With PET-OMAD-S (machine-learned potential), we obtain for dirubidium molybdate (space group Fd3̄m) a polycrystalline longitudinal sound velocity of 3.836 km s⁻¹, a transverse elastic wave velocity in the polycrystal of 2.143 km s⁻¹ and an elastic Debye temperature θD of 264.7 K.
With PBEsol, we obtain for CoCuAl₂ (space group P4/mmm) (at 7.5 GPa) a density of states within about 0.2 eV of the Fermi energy of 0.456 states/eV per atom.